Simulation summary

PET-MAD-S 1.6 (machine-learned potential) predicts that stannite-type Ag2ZnGeS4 has a volume of 21 Å³ per atom.